{"compound": "Ni2TiHfSi2", "space_group": "R3m", "system": "neutral Ni monovacancy (V_{Ni}) (next to 3 Hf, 4 Si and 1 Ti), pure-element reservoirs, 24-atom supercell", "method": "TPSS", "remark": "doubtful: it includes the strain energy of another functional's geometry", "defect formation energy [eV]": 1.48}
{"compound": "MnAsSe4", "space_group": "C2/m", "system": "nanosheet, 2 ML", "method": "HSE", "theoretical E_gap [eV]": 0.00}
{"compound": "(100)-oriented Rh7Nb3 surface", "space_group": "C2/m", "system": "13.7 Å thick layer", "method": "r²SCAN+D3(BJ)-ATM", "vacuum work function [eV]": 3.99}
{"compound": "(100)-oriented GaIn4N5 surface", "space_group": "Imm2", "system": "3.4 Å thick layer", "method": "HSE", "surface energy per unit area [J/m^2]": 1.20}